Computed values

1. Ti solute at a Σ7 (111) twist boundary in fcc Cu, one solute atom per 1.16 nm²: r2SCAN meta-GGA (remark: not checked against measurements) free-surface segregation energy, ΔE_seg^FS, relative to substitutional solute in bulk Cu, for the lowest-energy site on either fracture surface (negative = segregation favored) -0.18 eV
2. amorphous Si3N4 with surface densities of 4.3 NH2 and 4.3 NH per nm², reaction Ru(tmm)(CO)3 → Ru(tmm)(CO)2* + CO (Ru(tmm)(CO)3 = tricarbonyl(trimethylenemethane)ruthenium) at a full inhibitor layer of acetic acid (bound by AcOH + NH2* → C2H3O2* + NH3; 4.3 per nm²), 1.16 nm² cell, gas at 10 Pa: transition-state theory on optB88-vdW//r2SCAN+rVV10 (remark: not checked against measurements; a spectator ligand has slipped on or left its metal; from a constrained structure, not a true saddle; its edge-sharing tetrahedra may be unusually reactive; one patch of a glass that a learned potential made; the constraint may raise the top; the slab has a lower form; the true top may be higher; with estimated vibrations) log10 of the surface reaction rate constant relative to the adsorbed state, k in s⁻¹, T = 250 °C -8.9
3. isolated neutral K–Co atom pair, lowest electronic state found, classical scattering by the repulsive part of the potential, by centre-of-mass energy: scalar-relativistic LDA (remark: not checked against measurements) σ_MT(E = 100 eV) 2.93 Å², σ_MT(E = 300 eV) 1.78 Å², σ_MT(E = 1000 eV) 0.970 Å², σ_MT(E = 3000 eV) 0.468 Å²
4. a-SiO2 (4.1 OH/nm²), inhibitor layer of octylphosphonic acid (bound by OctPO3H2 + OH* → PC8H18O3* + H2O), 1.45 nm² cell: HSE06-D3(BJ)//r2SCAN+rVV10 (remark: r2SCAN+rVV10 missed its lab check on layers' densities and losses; one patch of a glass that a learned potential made; the slab has a lower form) saturated surface coverage, with filling stopped when sites run out or the energy gain per further molecule is more than 0.6 eV below that of the first 2.8 molecules per nm²